Calculated properties

crystal; symmetry; functional; computed energy band gap [eV]; observed
δ-chromium metal; -; r2SCAN; 0.0; Cr (bcc, Im-3m): band gap 0 eV (a metal, no gap)
ZrMnSi; #62; r2SCAN+rVV10; 0.0; -
BaIn2F8; C2/m; r2SCAN; 4.7; -
AgMgInSe3; #8; DD-r2SCANH with spin-orbit coupling; 1.6; -